| Formula | Symmetry | Method | Heat of formation [eV per atom] |
|---|---|---|---|
| HoTlTe4 | P4/nbm, No. 125 | r2SCAN+rVV10 | -0.8 |
| Ga2Pd3Mg | P-3m1, No. 164 | r2SCAN | -0.7 |
| CuZr4Se8 | F-43m | r2SCAN | -1.4 |
| Ba2PI | R-3m, No. 166 | HSEsol | -1.6 |